[LDA] rocksalt MgSe in Fm3̄m, +2.4% uniaxial strain along [001]: ε_s = 18.9
[HSE06] CoGaGe in F-43m (remark: doubtful: it includes the strain energy of another functional's geometry): E_form = 0.02 eV atom⁻¹